Calculated properties

r2SCAN+rVV10 run on CsMg4Sb2As [P4/mmm] finished: electron band mass = 0.33 m_e
r2SCAN+rVV10 run on MgAl2TeSe3 [P1] finished: electron effective mass mn* (density of states) = 0.40 m_e, effective DOS Nc (T = 300 K) = 6.3e+18 cm^-3, energy distance from the lowest conduction band to the next = 0.30 eV, hole effective mass = 1.3 m_e, density of states effective mass of holes = 2.0 m_e, effective density of states for holes at room temperature = 7.2e+19 cm^-3
DFT (r2SCAN) run on MgTeO4 [Cmmm] finished: electron effective mass mn* (density of states) = 0.34 m_e, effective DOS Nc (T = 300 K) = 4.9e+18 cm^-3, energy distance from the lowest conduction band to the next = 2.56 eV, hole effective mass = 1.7 m_e, density of states effective mass of holes = 1.7 m_e, effective density of states for holes at room temperature = 5.3e+19 cm^-3
DFT (r2SCAN) run on Mn3Pd4Ge [I4/mmm] finished: 4p orbital population per Ge atom (occupied states) = 3.1, occupied Ge 4p band center relative to the Fermi level = -4.18 eV
hybrid DFT (HSE06) run on Rb2MgSe2 [Ibam] finished: computed Eg (direct) = 3.51 eV, computed fundamental gap including spin–orbit effects = 3.23 eV
DFT (r2SCAN) run on Mn3Pd3Pt2 [Cmmm] finished: D(EF) with spin-orbit interaction = 0.42 per eV per atom
r2SCAN shifted to the HSE06 gap run on Na2N2O3·H2O [Pbcm] finished: static refractive index n(0) = 1.63, high-frequency dielectric constant = 2.65, refractive index at 589 nm = 1.66, static electronic birefringence = 0.404, double refraction for 589 nm light = 0.468, V-number = 23
DFT (r2SCAN) run on Y2Ag3BiS6 [C2/m] finished: computed minimum direct band gap with spin-orbit coupling = 1.50 eV